Calculated properties

DFT-PBEsol predicts that AgCu3Al2 (Cmmm) has a bulk modulus B of 137 GPa.
RS-DDH+SOC gives CsK2Tl3I6 (Cm) a calculated band gap of 4.09 eV.
DFT (r2SCAN) gives Mg3HgTe4 (Pm) a reciprocal of the direction-averaged inverse hole effective mass of 0.366 m_e.
PET-OMat-S (machine-learned potential) gives Be3Hg5S6Se2 (P3m1) a mean atomic volume of 22.7 A^3/atom.
PET-MAD-S 1.6 (machine-learned potential) predicts that TiNb2CN2 (I4/mmm) (remark: without LO-TO splitting) has a maximum zone-center phonon frequency (no LO-TO splitting) of 690 cm⁻¹.
DFT-PBEsol predicts that VTiCN (P4/nmm) has an elastic stiffness coefficient c33 of 610.2 GPa, an elastic stiffness coefficient c44 of 180.5 GPa, a Poisson's ratio from the Hill-averaged bulk and shear moduli of 0.217, a polycrystalline longitudinal elastic wave velocity v_l of 10.14 km s⁻¹, a transverse wave speed c_T in a polycrystalline solid of 6.093 km s⁻¹ and a Θ_D (elastic) of 963.0 K.
Measurements on CaSc2O4 (Pnma) find a density of 3.89 g/cm³. DFT (r2SCAN) gives CaSc2O4 (Fd-3m) an a-axis lattice constant of 9.068 Å, a crystallographic density D_x of 3.457 g/cm³ and a mean nearest-neighbour distance of 2.142 Å.
PBEsol+D3 gives ZnSnSb2 (I-42d) (remark: without LO-TO splitting) a maximum zone-center phonon frequency (no LO-TO splitting) of 217 cm⁻¹.
DFT-PBEsol gives Sr2ScSbO6 (I4/m) (biaxially strained by -0.8% in the (110) plane) a lowest ω_opt(Γ) (< 0 if imaginary) of -69.67 cm⁻¹, a mean high-frequency relative permittivity of 4.270 and a direction-averaged n(0) of 2.066.
DFT (LDA) predicts that CaSn2Se3 (Immm) (+2.25% shear deformation between [001] and [010]) (remark: without LO-TO splitting) has a maximum zone-center phonon frequency (no LO-TO splitting) of 197 cm⁻¹.
hybrid DFT (HSE06) gives Ag5In (P-62m) a ΔE_f of -0.05 eV/atom.
hybrid DFT (HSE06) gives ScZn2 (P-3m1) (remark: without LO-TO splitting) a maximum zone-center phonon frequency (no LO-TO splitting) of 248 cm⁻¹.
DFT (LDA) predicts that TlScF6 (R-3) (P = 5 GPa) (remark: without LO-TO splitting) has a maximum zone-center phonon frequency (no LO-TO splitting) of 583 cm⁻¹.
DFT-PBEsol gives CdHg2ZnTe4 (P-4m2) (biaxially strained by +1% in the (110) plane) a strain-induced change in total energy of 0.783 meV per atom and an average in-plane normal stress (+ tensile, − compressive) of 0.405 GPa.
DFT (LDA) predicts that RbCsPb2As2 (C2/m) (remark: without LO-TO splitting) has a maximum zone-center phonon frequency (no LO-TO splitting) of 186 cm⁻¹.
hybrid DFT (HSE06) predicts that CsK2Na2H5 (C2/m) has a mean atomic volume of 22.2 A^3/atom.
DFT-PBEsol gives LaMg (Imma) an electrical resistivity at 300 K of 54.3 μΩ-cm.
DFT-PBEsol predicts that WZrSi2 (P21/m) has a density of states N(E) averaged over approximately E_F ± 0.2 eV of 0.414 states/eV per atom, an isotropic shear modulus μ (Hill approximation) of 102.0 GPa, a Young's modulus E in the Hill approximation of 258.9 GPa, a Poisson's ratio from the Hill-averaged bulk and shear moduli of 0.270, a polycrystalline longitudinal elastic wave velocity v_l of 6.053 km s⁻¹ and a transverse wave speed c_T in a polycrystalline solid of 3.399 km s⁻¹.
DFT (r2SCAN) predicts that beta-Mg2V2O7 has a largest O–ligand distance in the first coordination shell of 1.810 Å.
DFT-PBEsol gives CdI2Cl (C2) a bulk modulus B of 5 GPa.
r2SCAN+SOC predicts that LaCuAl5 (P4/mmm) has a mean atomic volume of 19.1 A^3/atom.
RPA@r2SCAN predicts that Mg2PI (R3m) has a ΔE_f of -0.95 eV/atom.
PET-OMat-S (machine-learned potential) predicts that CaAuCuSi2 (F222) has a mean atomic volume of 17.8 A^3/atom.
OFR2 gives Ag2In2Se3S (Pm) (uniaxially strained by +1% along [010]) a density of states N(E) averaged over approximately E_F ± 0.2 eV of 0.049 states/eV per atom, a strain-induced change in total energy of 0.737 meV per atom and an applied uniaxial stress (σ > 0 for tension) of 0.390 GPa.